Computed values

a-SiO<sub>2</sub> with 4.1 surface OH sites per nm², band of the N-C stretch of CH2 bonded to C and N (mixed with the rock of CH3 bonded to C; C-C stretch of CH3 bonded to C; the lower in wavenumber of 2 such; one mode per cell) at the reacting site before the step (O)2Hf(NEtMe)2* + H2O → (O)2Hf(NEtMe)(OH)* + HNEtMe (earlier: Hf(NEtMe)4 binds at O-H and loses NEtMe as HNEtMe, then the grafted group loses NEtMe as HNEtMe to another O-H), 1.5 nm² per periodic cell by PBEsol (remark: one small patch, and a learned potential made the glass) → mean length of the bonds involved in the stretch 1.451 Å
otherwise H-passivated Si(001)-(2×1) surface, band of the Si-O stretch of OH bonded to Si (mixed with the bend of OH bonded to Si; motion of the slab's own bonds; the lower in wavenumber of 2 such; one mode per cell) at the reacting site after the step H2O(g) → OH* + H* (at the two atoms of one dimer (bare Si and bare Ge)), 2.4 nm² per periodic cell by PBEsol (remark: the product may have lower forms) → mean length of the bonds involved in the stretch 1.669 Å
pristine amorphous InGaZnO<sub>4</sub>, band of the antisymmetric C-H stretch of CH3 bonded to Al (2 modes per cell) at the reacting site after the step AlMe2* → AlMe* + Me* (earlier: AlMe3 monomer dissociates at its bond to Me), 1.2 nm² per periodic cell by rev-vdW-DF2 (remark: one small patch, and a learned potential made the glass; the product may have lower forms) → mean length of the bonds involved in the stretch 1.103 Å
a-HfO<sub>2</sub> with 6.7 surface OH sites per nm², band of the antisymmetric Mo-O stretch of O bonded to Hf and Mo (one mode per cell) at the reacting site after the step O-H* + MoO2Cl2 → O-MoO2Cl* + HCl, 1.2 nm² per periodic cell by r²SCAN+rVV10 (remark: one small patch, and a learned potential made the glass; the product may have lower forms) → mean length of the bonds involved in the stretch 1.787 Å, longitudinal interatomic force constant (Cartesian IFC) of the bond 29.6 eV/Å²
bare rhodium (111) substrate, band of the antisymmetric C-H stretch of CH2 bonded to C and Zn (mixed with the antisymmetric C-H stretch of CH3 bonded to C; one mode per cell) at the reacting site after the step ZnEt2 → ZnEt* + Et*, 1.0 nm² per periodic cell by rev-vdW-DF2 (remark: the product may have lower forms) → mean length of the bonds involved in the stretch 1.103 Å
amorphous Si3N4 with 4.3 F and 4.3 NH per nm², band of the Si-N stretch of NH bonded to two Si (mixed with the Si-F stretch of F bonded to Si; one mode per cell), 1.2 nm² per periodic cell by r²SCAN+rVV10 (remark: one small patch, and a learned potential made the glass) → mean length of the bonds involved in the stretch 1.691 Å, longitudinal interatomic force constant (Cartesian IFC) of the bond 23.2 eV/Å², relative contribution of the named vibration to the band 40 %
ruthenium(0001) carrying a quarter monolayer of oxygen in hcp hollows, (2×2), band of the antisymmetric C-H stretch of CH3 bonded to Ru (2 modes per cell) at the reacting site after the step Pt(MeCp)Me3 → Pt(MeCp)Me2* + Me*, 1.0 nm² per periodic cell by r²SCAN+rVV10 (remark: the product may have lower forms) → mean length of the bonds involved in the stretch 1.094 Å, longitudinal interatomic force constant (Cartesian IFC) of the bond 29.9 eV/Å²
hydroxylated α-Al2O3(0001), with 15.3 bridging OH per nm², band of the C-C stretch of CH2 bonded to C and Ru (mixed with the umbrella of CH3 bonded to C; scissor of CH2 bonded to C and Ru; the higher in wavenumber of 2 such; one mode per cell) at the reacting site after the step Ru(dmbd)(CO)3 → Ru(dmbd)(CO)2* + CO (dmbd = 2,3-dimethylbutadiene), 1.4 nm² cell by rev-vdW-DF2 (remark: the product may have lower forms) → mean length of the bonds involved in the stretch 1.441 Å